At the r²SCAN+rVV10 level, a top Sn atom (originally bonded to 5 O) carrying 4 acac (the surface has 4 H on its O atoms) on bare rutile SnO2(110) (1.29 nm² cell) (remark: a state may be metastable; crowded by its periodic images; sensitive to the slab's thickness) shows a Bader charge of the Sn atom of 2.68 e, a total Bader charge of the ligands of -2.67 e, an outward displacement of the Sn atom of 3.60 Å, a length of the Sn atom's shortest bond to the surface of 2.02 Å and a number of the Sn atom's remaining bonds to the surface of 1.